We ran PBE on the (11-20) surface of Ta2Nb2CN3 in P3m1 (6.0 Å film) and found that its surface energy σ is 2.80 J/m2.
When the (010) facet of TiTa₃ in Cmmm (thickness t = 9.3 Å) is calculated with EAM (force field), the surface energy σ is 1.81 J/m2.
We ran PBE on the (010) surface of BaSrF2I2 in P21/m (4.6 Å film) (remark: doubtful: it includes the strain energy of another functional's geometry) and found that its surface energy σ is 0.25 J/m2.
When the (001) facet of strontium disilicide in P4₃32 (thickness t = 8.1 Å) is calculated with revTPSS (remark: doubtful: it includes the strain energy of another functional's geometry), the surface energy σ is 0.91 J/m2.
We ran PBE on the (001) facet of zirconium monosulfide in P4/nmm (thickness t = 21.4 Å) (remark: doubtful: it includes the strain energy of another functional's geometry) and found that its surface energy σ is 0.22 J/m2.
When the (11-20) surface of TaNbC2 in P-6m2 (3.7 Å film) is calculated with SevenNet-0 (machine-learned potential), the surface energy σ is 2.16 J/m2.
We ran PBEsol+D3 on the (0001) facet of trigonal tellurium (thickness t = 8.0 Å) (remark: doubtful: it includes the strain energy of another functional's geometry) and found that its surface energy σ is 0.96 J/m2.
When the (112̄0) facet of PbSn₂SeTe₂ in P3m1 (thickness t = 6.6 Å) is calculated with RPBE (remark: doubtful: it includes the strain energy of another functional's geometry), the surface energy σ is 0.22 J/m2.
We ran PBE on the (112̄0) facet of SnPbSeTe in R3m (thickness t = 4.4 Å) (remark: doubtful: it includes the strain energy of another functional's geometry) and found that its surface energy σ is 0.16 J/m2.
When the (101̄0) facet of PbSn₂S₃ in P3̄m1 (thickness t = 10.8 Å) is calculated with PBE, the surface energy σ is 0.25 J/m2.
We ran PBE on the (010) surface of CoAgCu3 in Imm2 (3.7 Å film) and found that its surface energy σ is 1.40 J/m2.
When the (001) facet of rutile-type magnesium hydride (thickness t = 15.0 Å) is calculated with PBE+D3 (remark: doubtful: it includes the strain energy of another functional's geometry), the surface energy σ is 0.94 J/m2.
We ran LAK on the (112̄0) facet of CuPt-ordered AlInP₂ in R3m (thickness t = 6.1 Å) (remark: doubtful: it includes the strain energy of another functional's geometry) and found that its surface energy σ is 0.90 J/m2.
We ran PBEsol on the (001) facet of rock salt indium phosphide (thickness t = 5.5 Å) (remark: doubtful: it includes the strain energy of another functional's geometry) and found that its surface energy σ is 0.50 J/m2. In experiments on InP (F-43m), the surface energy is 0.86 J/m² (single crystal, (110) face, indentation bend fracture).
When the (100) surface of CoAl6 in C2/m (8.6 Å film) is calculated with EAM (force field), the surface energy σ is 0.71 J/m2.
We ran PBEsol on the (100) facet of Zn₃S₂Se in Imm2 (thickness t = 3.8 Å) (remark: doubtful: it includes the strain energy of another functional's geometry) and found that its surface energy σ is 0.48 J/m2.